alpha-strontium carbodiimide by r2SCAN+rVV10 => magnetic moment 0.0 Bohr magnetons per atom
tetragonal ZrMnPt6 intermetallic (P4/mmm), (113) surface plane by DFT-r2SCAN => E_vac − EF 4.9 eV
monoclinic potassium disulfate (C2/c) by DFT-r2SCAN => bulk modulus 27 GPa
monoclinic LiGe3SbTe5 (Cm) by DFT-r2SCAN => magnetic moment 0.0 Bohr magnetons per atom
Li8Sb2Te (I4/mmm) by DFT-HSE06 => computed band gap Eg 1.5 eV
tetragonal copper gallium aluminum sulfide Cu2GaAlS4 (I-4) by DFT-HSE06 => formation energy from the elements -0.9 eV atom⁻¹
orthorhombic strontium cadmium arsenide Sr2CdAs2(001) slab (Cmc2_1) by r2SCAN+rVV10 (remark: may be polar) => surface energy σ 0.9 J/m2
orthorhombic niobium vanadium boride NbVB3 (Cmcm) by DFT-r2SCAN => modulus of elasticity in shear 232 GPa, Young's modulus E 550 GPa
tetragonal Ag2HgSiS4 (I-42m) by DFT-HSE06 => computed direct gap Eg^dir 1.69 eV
MoTeSe (P-3m1) by DFT-HSE06 => computed band gap Eg 0.9 eV
orthorhombic Sr2Fe(CN)2 (Ibam) by DFT-r2SCAN => formation energy from the elements -0.6 eV atom⁻¹
hexagonal lithium strontium phosphide LiSrP (P6_3/mmc) by diffusion Monte Carlo on cohesion (with LDA's fixed nodes) => atomisation energy per atom calculated with diffusion QMC 3.39 eV atom⁻¹